B1 Pt1 V1 (Cmcm), (0 0 1) surface, 5.8 Å slab
functional: PBEsol
surface energy σ: 3.06 J/m²

ordered Mg0.5Cd0.25Zn0.25S (I-42m), Hg substituting for Cd (Hg_Cd), 1 in every 5 substituted
functional: SG4
substitution energy: 0.86 eV

Co3 O6 Rb1, (010) thin film, around 13 Å in thickness, indices relative to the ordered structure's axes, outermost Co exchanged for Ir
functional: HSE12
largest atomic spin magnetic moment: 1.152 μB

CaMgIn (P31m), neutral Mg-on-Ca antisite, 27-atom cell, from the pure elements
functional: PBEsol
E_form: 0.86 eV

Hf2TiSe4Te2 (C2/m), Sb substituting for Hf, 1 in 6
functional: rVV10
substitution energy: 3.08 eV

Mo2 Nb2 W3 (R-3m), neutral antisite W on the Mo sublattice (W_Mo), supercell of 28 atoms
functional: SCAN+rVV10
density of electronic states g(E) within roughly 0.4 eV on either side of the Fermi level: 0.442 states/eV per atom

Al5 Co2 (P63/mmc), Fe substituting for Co (Fe_Co) (6-fold site), 1 in every 8 substituted
functional: OFR2
density of electronic states g(E) within roughly 0.4 eV on either side of the Fermi level: 0.377 states/eV per atom

Dy1 Ni2 P2 (I4/mmm)
functional: HSE06
density of electronic states g(E) within roughly 0.2 eV on either side of the Fermi level: 0.210 states/eV per atom
electron spin polarization in an energy window around E_F: 2.97 %
largest atomic spin magnetic moment: 5.033 μB

Br6 Ca1 Th1 (Pmma), nanosheet, 2-layer
functional: SCAN+rVV10
remark: doubtful: the cell may not be fully relaxed
computed energy gap: 2.61 eV

Ge2 Pt4 Sr3 (C2/m), (0 0 1) surface, 8.5 Å slab
functional: r2SCAN+D3(BJ)
surface energy σ: 1.03 J/m²

Y3Zn (P4/mmm), neutral O interstitial, 32-atom cell
functional: HSE06
density of electronic states g(E) within roughly 0.4 eV on either side of the Fermi level: 0.901 states/eV per atom

MgZn4Se4Te (Cm), neutral Li interstitial, 30-atom cell, from the pure elements
functional: AM05
remark: doubtful: it includes the strain energy of another functional's geometry
E_form: 0.57 eV

Cu1 In1 Mg2 Se4 (Cm), neutral In-site vacancy (V_In), supercell of 32 atoms
functional: LDA
remark: doubtful
net spin magnetisation per cell: 0.914 μB
largest atomic spin magnetic moment: 0.150 μB

A-type yttrium sesquioxide, P substituting for O (P_O) (6-fold site), 1 in every 18 substituted
functional: HSE06
remark: doubtful: differences from other cells or methods may come from unequal k-meshes, smearings or other settings
largest atomic spin magnetic moment: 0.590 μB

Ag1 Cr1 F1 O3 (C2/m), nanosheet, thickness 1 layer
functional: LDA
remark: doubtful
electron band mass: 4.37 m_e

Mo5 Ta4 Ti1 (P4/mmm), (1 0 1) surface, 9.4 Å slab
functional: HSE03
remark: doubtful: it includes the strain energy of another functional's geometry
surface energy σ: 3.10 J/m²